[RPBE//r2SCAN+rVV10] amorphous SiO₂ slab with an areal density of 4.1 OH per nm², etch step (*O)3Si(OH) + HF(g) + HF(g) → (*O)2SiF(OH) + *OH + HF(g) (HF breaking the Si-O back bond, with a second HF as the proton's relay), initial d(Si–O) = 1.60, 1.63, 1.64, 1.64 Å at one Si site, 1.45 nm² supercell (remark: r2SCAN+rVV10 missed its lab check on barriers; one patch of a glass that a learned potential made; one site of one small amorphous model; the surface is metastable, as it has a lower form): E_a from the adsorbed state = 0.95 eV, transition-state energy vs. reactants at infinite separation = 0.64 eV, reverse barrier height referenced to the adsorbed products = 1.22 eV
[HSE06-D3(BJ)//r2SCAN+rVV10] otherwise Cl-covered Si(001)-2×1, reaction H2S(g) → SH* + H* (dissociative adsorption) at the two atoms of one dimer (bare Si and bare Si), 2.36 nm² cell (remark: r2SCAN+rVV10 missed its lab check on barriers): E_a from the adsorbed state = 0.27 eV, saddle-point energy relative to the separated reactants = -1.01 eV, barrier for the reverse reaction = 1.81 eV